1. solid Cr(C10H21O)3O (C10H21O has SMILES CC(C)(C)C(C)([O-])C(C)(C)C), molecular crystal, space group C2/c, 4 formula units per primitive cell: rev-vdW-DF2 mean Cr-O bond length 1.724 Å, closest approach of oxygen and hydrogen atoms in different molecules 2.44 Å, closest approach of carbon and hydrogen atoms in different molecules 2.77 Å, shortest intermolecular hydrogen–hydrogen contact distance 2.23 Å